Simulation summary

We ran r2SCAN on CGe₃Si₂ (Cm) and found that its mean first-shell distance at the Si site is 2.010 Å.